First-principles data

Compound  Space group  Theory  Bulk modulus [GPa]
Ru4Al3Ge  Im-3m  PBE  212
Fe5Co2MnPtNi  Pm  MACE-MPA-0 (machine-learned potential)  167
InGaSSe  R3m  LDA  33
CdZn2SSe2  Cm  PBE  56